NiEr3Si3 (C2/m); DFT-r2SCAN; volume: 18.9 Å³/atom
monoclinic Nb$_{2}$K$_{3}$Cl$_{15}$ (C2); DFT-HSE06; calculated band gap: 2.95 eV
cubic ZnCuPd$_{2}$ (Fm-3m); DFT-r2SCAN; phonon-limited resistivity at 300 K along the best direction in r2SCAN: 2.70 μΩ cm; ratio of the highest to the lowest resistivity by direction in r2SCAN: 1; phonon-limited resistivity at 77 K by Ziman's formula in r2SCAN: 0.47 μΩ cm; rise of the phonon-limited resistivity with temperature at 300 K in r2SCAN: 0.355 % per K; Drude lifetime of the electrons at 300 K in r2SCAN: 52.7 fs; plasma energy in r2SCAN: 5.86 eV
monoclinic Y$_{6}$C$_{3}$I$_{7}$ (Cm); DFT-PBE; density: 5.03 g/cm³; energy above competing phases: 10 meV/atom; cohesive energy: 4.67 eV/atom; states at Fermi level: 0.20 per eV per atom